DFT results

| Compound | Symmetry | Case | Method | Remark | Highest zone-center phonon [cm⁻¹] |
|---|---|---|---|---|---|
| LiCu3O2 | R-3m | - | PBEsol | without LO-TO splitting | 747 |
| Zr5C2N3 | R-3m | - | PET-OMat-S (machine-learned potential) | without LO-TO splitting | 614 |
| melonite (nickel ditelluride) | - | -0.75% (10-10) biaxial strain | LDA | without LO-TO splitting | 229 |
| orthorhombic Al1 B5 N3 P3 | Amm2 | - | GFN1-xTB (tight binding) | without LO-TO splitting | 1452 |
| tetragonal Ir1 La1 Si3 | I4mm | -3% biaxial strain in (001), no Poisson relaxation | PET-OMat-S (machine-learned potential) | without LO-TO splitting | 408 |
| tetragonal Ba1 Nb2 O6 Sn1 | P4/mmm | - | MACE-MPA-0 (machine-learned potential) | without LO-TO splitting | 457 |
| tetragonal O6 Pb1 Ti2 Zr1 | P4/mmm | - | MACE-MPA-0 (machine-learned potential) | without LO-TO splitting | 666 |
| L12 Au3Ni | Pm-3m | pressurized to 4 GPa | PBEsol | without LO-TO splitting | 188 |
| rhombohedral Bi1 S3 Sb1 | R3m | - | PET-OMAD-S+D3(BJ) (machine-learned potential) | without LO-TO splitting | 282 |
| tetragonal Al2 Bi1 La3 O9 | P4/mmm | - | MACE-MPA-0 (machine-learned potential) | without LO-TO splitting | 802 |
| tetragonal In1 N6 Sc5 | P4/mmm | - | PBEsol | without LO-TO splitting | 615 |
| tetragonal Au2 Ge1 S4 Zn1 | I-42m | - | PET-MAD-S 1.6 (machine-learned potential) | without LO-TO splitting | 334 |